First-principles data

## Ti5BaO11 in P21/c, no. 14
DFT (r2SCAN) results
crystallographic density D_x: 4.55 g cm⁻³
ΔE vs. competing phases: 1 meV/atom
cohesive energy of the solid: 6.71 eV per atom
expt.: density = 4.58 g/cm³ (monoclinic, calculated from crystal data)

## Ag3AsS4 in Pmn21
DFT (r2SCAN) results
crystallographic density D_x: 4.84 g cm⁻³
ΔE vs. competing phases: -2 meV/atom
cohesive energy of the solid: 3.06 eV per atom

## CdBa2As2 in Cmc21, no. 36
DD-RSH-CAM with spin-orbit coupling results
theoretical energy by which the lowest direct gap exceeds the band gap with the DD-RSH-CAM functional: 0.00 eV

## Sn2AgCoSc2 in P3m1, no. 156
r2SCAN+rVV10 results
ΔE_f: -0.47 eV per atom

## Ni2Fe7 in P-3m1, no. 164, He interstitial (He_i)
DFT (r2SCAN) results
binding energy of a single interstitial He atom: -4.65 eV
relaxation volume of one He interstitial: 7.8 Å³
change in total magnetic moment of the cell on adding one He atom: -0.21 μ_B

## Ga2MnTi in P4/mmm, no. 123
DFT (r2SCAN) results
ΔE_f: -0.40 eV per atom

## Ga8Si7CO28 in P1
hybrid DFT (HSE06) results
theoretical band gap with SOC: 5.65 eV

## PdBiSe in P213, no. 198
r2SCAN+rVV10 results
cell volume per atom: 22.6 A^3/atom

## PdNa2Se2 in Cmc21, no. 36
an optimally tuned hybrid (PBE-based, with a spin-orbit correction) results
theoretical E_g^dir − E_g (optimally tuned hybrid): 0.53 eV

## alpha-GaN, ion: Cu, by: interstitial, directions: 1
a search for hops corrected in HSE06 (with a learned potential, which alone relaxed some or all structures) results
lowest barrier to long-range interstitial Cu migration with the HSE06 hybrid functional: 0.747 eV

## Sc2ZnN in Cmcm
DFT (r2SCAN) results
ΔE_f: -1.24 eV per atom

## MgTlBr3 in Cmcm, no. 63
r2SCAN+U, scaled to measurement results
r2SCAN+U-derived photon energy of Mn(II) emission: 2.13 eV